Calculated properties

## ilmenite-type nickel titanate
optB88-vdW results
spin moment of Ni: 1.49 μB
expt.: ordered moment = 2.3 μB (for Ni, neutron diffraction)

## ytterbium arsenide (YbAs) (space group #225)
rVV10 results
net moment: 0.00 μB per atom